amorphous In-Ga-Zn oxide (In:Ga:Zn = 3:1:1), Ga atom (bonded to 5 O; 2.96 Å from the defect) at interstitial H (charge +1; as a hydroxyl; nearest metals In at 2.4 Å, Zn at 2.6 Å, In at 2.6 Å, In at 2.9 Å and Ga at 3.0 Å) by LAK on r2SCAN geometries (remark: such values missed their lab check; a learned potential made the glass) → quadrupole coupling C_Q of ⁷¹Ga -13.5 MHz
the reaction SiI3N(CH3)2* → N(CH3)2* + SiI3* on Si-terminated HfSi(210) (axes b < c < a) by optB88-vdW//rev-vdW-DF2 (remark: the same calculation in rev-vdW-DF2 missed its lab check; an adsorbate has partly split; it probably has a faster way to split; only an estimate, as no saddle converged) → activation barrier from the adsorbed reactant 0.16 eV
bare Cu(111), C atom (bonded to 3 H and C; 6.6 Å above the adsorbate-free surface's top heavy atom) of intact adsorbed Si(OEt)4, coverage 0.67 per nm² by PBEsol ΔSCF on r2SCAN+rVV10 geometries (remark: its lab check passed, but had no case like this; a charge-transfer final state, so the main line may lie higher) → core-level C 1s binding energy (from the Fermi level, calibrated to one measured line) 286.36 eV
gas-phase reaction of IrCl(CO)3 with (CH3)3CNH2 to form Ir((CH3)3CNH)(CO)3 by proton transfer and HCl elimination by r2SCAN-D4//ωB97X-D3(BJ) (remark: the same calculation in ωB97M-V missed its lab check on transition metals' reaction enthalpies) → reaction enthalpy at 298 K 79.0 kJ/mol
Mn at the Σ3(110) twist GB in bcc Mo, Mo-site substitution, solute areal density 1.19 nm⁻² by r²SCAN → shortest Mn-Mo distance 2.69 Å, Bader charge of the Mn solute 0.22 e, expansion normal to the boundary, relative to the clean one -0.02 Å
CH3NH2* dissociation to CH3NH* + H* at the (111) surface of platinum by optB88-vdW//rev-vdW-DF2 (remark: not checked against measurements) → reaction energy (each species adsorbed separately) 0.63 eV
Si(100)-(2×1) passivated with one H per dimer atom (two per dimer), etch step (*Si)2SiBr2 + Br(g) → (*Si)SiBr3 + *Si• (Br• breaking the Si-Si back bond; once the site has reacted with 1 HBr), 1.18 nm² surface cell by rev-vdW-DF2//r2SCAN+rVV10 (remark: r2SCAN+rVV10 missed its lab check on barriers; a barrierless path may exist; a structure isn't fully relaxed; its electronic state is in doubt; semilocal DFT tends to lower or remove radicals' barriers; the path was followed in a higher electronic state) → activation barrier (from the start of the path) 0.05 eV, reverse barrier 0.10 eV, overall barrier (largest rise from any state to a later one) 0.05 eV
β-Si3N4 (P63/m), Cd on Si's site, charge -1, spin 1/2, about Cs symmetry, nucleus: Si with 4 N at 1.64 to 1.77 Å, 3.61 Å from the atom with the most spin, mean of 2 alike by r2SCAN on HSE06 geometries (remark: the isotropic part lacks core polarization) → isotropic ²⁹Si hyperfine coupling a 3.84 MHz, axial ²⁹Si hyperfine coupling b (A∥ = a + 2b) -0.33 MHz
rutile magnesium difluoride, Au-on-Mg substitution (AuMg) by r2SCAN with HSE06 band edges (remark: spin-orbit coupling matters here, and is left out; less sure for a partly filled d or f shell; an unsure finite-size correction; the host's gap may be too narrow; this method missed its lab check) → transition level above valence band (-1/-3) 8.17 eV, transition level below conduction band (-1/-3) 1.30 eV
monoclinic ZrO2 (P21/c), Ge on Zr's site next to La on Zr's site, charge 0, spin 1/2, about C1 symmetry, nucleus: Ge with 6 O at 1.87 to 2.03 Å, part of the defect, 2.92 Å from the atom with the most spin by PBEsol on HSE06 geometries (remark: a lower, rearranged state exists; the isotropic part lacks core polarization) → isotropic ⁷³Ge hyperfine coupling a 4.83 MHz, axial ⁷³Ge hyperfine coupling b (A∥ = a + 2b) 0.12 MHz
low-density a-InGaZnO4 (ρ = 4.75 g/cm³), O vacancy holding one H (charge 0; as H on metal; the missing O was bonded to 2 In and 1 Zn; nearest metals In at 2.1 Å, Zn at 2.2 Å, In at 2.4 Å, Ga at 3.1 Å and Ga at 3.8 Å) by r²SCAN (remark: not checked against measurements; a learned potential made the glass; it may ionize in a larger cell; this form is never the stable one in HSE06) → standard deviation of the whole ESR pattern from In, Ga and H hyperfine splittings 705.6 mT, standard deviation of the whole ESR pattern from In, Ga and H hyperfine splittings (without the nucleus that adds most) 43.0 mT, participation ratio of the spin (as a share of a cell of about 170 atoms) 0.024
Mg diffusion along the symmetrical [1-10] tilt boundary (Σ = 3, (112) boundary plane) in face-centred cubic Al by r²SCAN (remark: this method missed its lab check) → activation energy including any defect formation (along [1-10]) 0.94 eV, activation energy including any defect formation (along [11-1]) 1.27 eV
CuAl2 (I4/mcm), Sb migration by the vacancy mechanism, on Al's site, paired with a vacancy of Al by r²SCAN → magnetic moment of Sb (in the lowest state) 0 μB, relaxation volume (in the lowest state) 5.6 Å³, shortest Sb-Cu distance (in the lowest state) 2.58 Å, shortest Sb-Al distance (in the lowest state) 2.77 Å
interstitially incorporated B in amorphous Ni55W45, inserted into the largest voids, then relaxed, average over sites by PBEsol on r2SCAN geometries (remark: not checked against measurements; a learned potential made the glass) → solution energy (against bulk B) -1.28 eV, solution energy at the easiest hop's saddle (against bulk B) 0.08 eV
amorphous In-Ga-Zn oxide (In:Ga:Zn = 1:1:4), In atom (with a share of the trapped electrons; neighbours O at 2.16, 2.20, 2.29, 2.40 and 2.55 Å; nearest metal Zn at 2.65 Å; 5.23 Å from the defect) at interstitial H (charge -1; as a hydroxyl; nearest metals Ga at 2.4 Å, Ga at 2.6 Å, Ga at 2.6 Å, Zn at 2.7 Å and Zn at 2.8 Å) by r²SCAN (remark: not checked against measurements; a learned potential made the glass; it may ionize in a larger cell; metals trap two of the electrons, and in HSE06 such forms are almost never as stable as charge +1; includes a lasting rearrangement of the glass; without the cell's charged background, about 0.2 eV higher per unit of positive charge; with the core hole its sign may differ) → initial-state In 1s binding-energy shift (relative to its element's mean in the defect-free film) -0.02 eV, initial-state In 1s binding-energy shift (relative to the same atom without the defect) -0.10 eV
amorphous In-Ga-Zn oxide (In:Ga:Zn = 2:1:3), O atom (bonded to 2 In and 2 Zn; 3.66 Å from the defect) at an O vacancy (charge +2; the missing O was bonded to 3 In and 1 Ga; nearest metals In at 2.2 Å, In at 2.3 Å, In at 2.5 Å, Ga at 2.6 Å and Ga at 3.1 Å) by LAK on r2SCAN geometries (remark: such values missed their lab check; a learned potential made the glass; the sign means little, as η is near 1) → quadrupole coupling C_Q of ¹⁷O -2.81 MHz
hexagonal tantalum(III) nitride (TaN) (P-62m), S bound to the Ta vacancy, most stable of the nonequivalent Ta vacancy sites, S with 1 Ta and 3 N neighbors by r2SCAN+rVV10 on rescaled r2SCAN geometries (remark: not checked against measurements; the small cell strains the interstitial, raising its energy; includes the vacancy's move to another kind of site) → binding energy of interstitial S to the vacancy (positive if they attract, without zero-point energy) 2.31 eV, binding energy of interstitial S to the vacancy (positive if they attract, with zero-point energy from r2SCAN) 2.35 eV
clean (-111) face of HfO2 in the monoclinic phase, surface O atom (bonded to 2 Hf, and to Zr of the adsorbate; 0.1 Å above the adsorbate-free surface's top heavy atom) beside intact adsorbed ZrCp(NMe2)3, at a coverage of 0.76/nm² by HSE06 ΔSCF on r2SCAN+rVV10 geometries (remark: its lab check passed, but had no case like this) → core-level O 1s binding energy (from the vacuum level of the adsorbate-free surface, calibrated to one measured line) 534.73 eV, core-level O 1s binding-energy shift (relative to the substrate's own line) -0.75 eV
bare W(110) slab, one impact of a neutral 50 eV Ar atom, incident angle 55° (0° = normal), undeflected path 1.28 Å from one W and 1.59 Å from a second, both in the topmost layer, sample at 0 K by r2SCAN molecular dynamics (remark: one trajectory, not a mean) → kinetic energy of the atoms that stay (at the run's end, after 168 fs) 2.51 eV, gain in potential energy (at the run's end, after 168 fs) 2.08 eV, energy carried off by the damping that stands for the surrounding solid (at the run's end, after 168 fs) 0.25 eV
(110)-oriented SrTiO3/CaTiO3 perovskite superlattice, 2 and 2 cation planes alternating, σ = 0, space group P-1, pseudocubic a ≤ b, monodomain, T = 0 K, strain held fixed by PBEsol (remark: the same calculation in r2SCAN+rVV10 missed its lab check; omits the quantum motion that keeps real SrTiO3 non-polar) → permittivity between fields of ±1 MV/cm (normal to the layers) 251, polarization induced by 1 MV/cm (normal to the layers) 22.10 μC/cm², energy density stored at 1 MV/cm (normal to the layers) 6.62 J/cm³
HfZrO4 (Pc), N on O's site next to Ti on Hf's site, an ordered alloy, in its lowest form at each charge by DD-r2SCAN (remark: not checked against measurements) → lowest principal value of the elastic dipole (positive if it expands the crystal) (charge +3, Fermi level at the valence band top) -4.6 eV, middle principal value of the elastic dipole (positive if it expands the crystal) (charge +3, Fermi level at the valence band top) -0.2 eV, highest principal value of the elastic dipole (positive if it expands the crystal) (charge +3, Fermi level at the valence band top) 8.4 eV
cubic Y2O3 (Ia-3), Zr on Y's site next to a vacancy of O, charge +1, on the Y site with 6 O at 2.25 to 2.33 Å by r²SCAN (remark: such values missed their lab check) → initial-state O 1s binding-energy shift from the perfect crystal (one atom 2.2 Å from the defect's centre, the lower in value of 2 sorts there) 0.56 eV, initial-state O 1s binding-energy shift from the perfect crystal (one atom 2.2 Å from the defect's centre, the higher in value of 2 sorts there) 0.62 eV, initial-state O 1s binding-energy shift from the perfect crystal (one atom 2.5 Å from the defect's centre) 0.69 eV, initial-state O 1s binding-energy shift from the perfect crystal (one atom 2.7 Å from the defect's centre) 0.67 eV, initial-state O 1s binding-energy shift from the perfect crystal (one atom 3.1 Å from the defect's centre) 0.68 eV, initial-state O 1s binding-energy shift from the perfect crystal (one atom 3.3 Å from the defect's centre) 0.31 eV
Hf2Si2O5N2 in the amorphous state, reaction Hf-O + H2 → Hf-H + H-O of one molecule with one Hf-O bond, minimum over the sampled bonds of this type by r2SCAN+rVV10 (remark: barely checked against measurements; a learned potential made the glass; probably about 0.2 eV too low, to judge by coupled cluster on molecules; the search is unsure in glasses with a metal; the attacked bond doesn't fully break; a higher saddle may lie on the way) → transition-state energy (relative to the free gas and the empty glass) 0.68 eV
TiSi2O6 in the amorphous state, one NH3 molecule, at one cell's bottleneck, in a ring of 3 Ti, 3 Si and 6 O atoms, centred 1.84 Å from the nearest atom of the undisturbed glass, closest contact H to O 2.00 Å by rev-vdW-DF2 on r2SCAN+rVV10 geometries (remark: not checked against measurements; a learned potential made the glass) → barrier to permeation (highest point of the easiest path through the glass, relative to the free gas) 0.49 eV, barrier to diffusion (highest point of the easiest path through the glass, relative to the lowest site) 1.47 eV